Within HSE06-D3(BJ)//r2SCAN+rVV10, the etch step (*O)SiF(CH3)2 + HF(g) + NH3(g) → *OH + NH3(g) + SiF2(CH3)2(g) (HF breaking the last Si-O back bond, with NH3 as the proton's relay) on α-cristobalite SiO2(101) with 4.9 single silanols per nm² (1.63 nm² cell) (remark: r2SCAN+rVV10 missed its lab check on barriers; a barrierless path may exist; a higher saddle may lie on the way; a proton is already shared or passed in the adsorbed state) is found to have an activation barrier (from the adsorbed state) of 1.03 eV and an overall barrier (largest rise from any state to a later one, desorption included) of 1.81 eV.